[HISS] ScAlWO₆ in P312, #149: calculated band gap E_g = 5.1 eV